Computed values

crystal; space group; case; method; cell volume per atom [A^3/atom]
NbSe2H; R3m; -; SevenNet-0+D3(BJ) (machine-learned potential); 18.2
B2AsP; P-4m2; superlattice period 1 + 1; HSE06; 12.5
Hf3Zr3CN; P312; 2 + 2 superlattice; GGA-PBEsol; 17.7
CoInSn; P4/mbm; superlattice period 1 + 1; GGA-PBEsol; 17.9
Hf2CdC; Cmcm; -; PET-OMat-S (machine-learned potential); 17.1
Sc2B; Fd-3m; -; r²SCAN; 21.3
CaPt2BiSb; P2_1/m; -; GGA-PBEsol; 23.4
GeSe2; I-42d; -; GGA-PBEsol; 26.8